Computed values

Ca2TiMoO6 (P4/mmm)
functional: DFT-r2SCAN
D(E) averaged from about 0.2 eV below to about 0.2 eV above E_F: 0.231 states/eV per atom

Li3Al2Bi2 (#12), -2.4% biaxial strain in the (100) plane, other dimensions held
functional: DFT-PBEsol
D(E) averaged from about 0.2 eV below to about 0.2 eV above E_F: 0.221 states/eV per atom
mean in-plane stress σ_∥ (positive = tensile): -1.976 GPa

fluorite-type platinum dialuminide, +2% biaxial strain in the (001) plane
functional: DFT (LDA)
D(E) averaged from about 0.2 eV below to about 0.2 eV above E_F: 0.400 states/eV per atom
average v_F: 9.746 10⁵ m/s

WNbSi4 (#12)
functional: DFT-PBE
D(E) averaged from about 0.2 eV below to about 0.2 eV above E_F: 0.256 states/eV per atom